* Si dangling-bond defect with mixed Si2O back-bonding near the Si(001)-SiO2 interface (model 3), 0.7 Å into the Si from interface 2, total charge -1, reaction: Si-H → H in one of that atom's back bonds: HSE06 (remark: one path at one site in one model; a carrier stays in the bands, so the reacting atoms have another charge; this method missed its lab check) ΔE‡ (forward) 1.96 eV, reverse energy barrier 0.07 eV, reaction energy, ΔE 1.89 eV
* an O vacancy near the interface of orthorhombic HfO2(100) on amorphous SiO2, 1.9 Å into the amorphous SiO2 from interface 1, total charge 0, reaction: Si-Si + H2 → Si-H + H-Si: r²SCAN+rVV10 (remark: one path at one site in one model; may include a change elsewhere in the stack; not checked against measurements) ΔE‡ (forward) 2.39 eV
* an O vacancy near the interface of SiO2 on the polar faces of 4H-SiC (model 3), 0.6 Å into the amorphous SiO2 from interface 2, the C face, (000-1), of 4H-SiC against SiO2, total charge 0, reaction: Si-C + HF → Si-F + H-C: r²SCAN+rVV10 (remark: one path at one site in one model; may include a change elsewhere in the stack; not checked against measurements) ΔE‡ (forward) 2.48 eV, reverse energy barrier 3.29 eV, reaction energy, ΔE -0.81 eV
* near-interface Ge dangling bond with two Si and one Ge back-bonds at SiO2 on strain-relaxed Si0.5Ge0.5(001), 1.4 Å into the Si0.5Ge0.5 from interface 1, total charge +1, reaction: Ge-H + H on an anion → bare Ge + H2: HISS (remark: one path at one site in one model; the reactants have a lower arrangement; the same calculation in HSE06 missed its lab check) ΔE‡ (forward) 0.24 eV, reaction energy, ΔE -0.19 eV
* As dangling bond backed by two Ga and one As, near the Al2O3/As-terminated GaAs(001) interface, 1.2 Å into the GaAs from interface 1, the upper As-terminated (001) face of GaAs against Al2O3, total charge 0, reaction: As• + HF → As-F + H: LC-ωPBE (remark: one path at one site in one model; the dangling bond's spin starts on another atom; the released atom ends up bonded, not free; an end point may not be fully relaxed; more than one step, with one saddle converged; the path dips below its start; not checked against measurements) ΔE‡ (forward) 2.32 eV
* Si dangling bond backed by two Si and one Ge near the interface of the HfO2/SiO2 stack on Si0.75Ge0.25(001) strained to Si, 0.4 Å into the Si0.75Ge0.25 from interface 1, the upper (001) face of Si0.75Ge0.25 against SiO2, total charge 0, reaction: Si• + HCl → Si-Cl + H: r²SCAN+rVV10 (remark: one path at one site in one model; the released atom ends up bonded, not free; an end point may not be fully relaxed; not checked against measurements) ΔE‡ (forward) 1.26 eV
* O vacancy in the near-interface region of Al-doped HfO2/SiO2 on Si(001), 0.8 Å into the amorphous SiO2 from interface 2, the first interface of SiO2 with HfO2, total charge 0, reaction: Si-Si + H2O → Si-OH + H-Si: r²SCAN+rVV10 (remark: one path at one site in one model; an end point may not be fully relaxed; not checked against measurements) ΔE‡ (forward) 1.56 eV, reverse energy barrier 2.86 eV, reaction energy, ΔE -1.30 eV
* intact Hf-O bond near the interface of amorphous HfO2 on single-layer WS2, 2.2 Å into the amorphous HfO2 from interface 1, total charge 0, reaction: Hf-O + HF → Hf-F + H-O: HISS (remark: one path at one site in one model; the start was held apart, and is no minimum; a doubtful saddle; no saddle lies above both ends; not checked against measurements) ΔE‡ (forward) 0.00 eV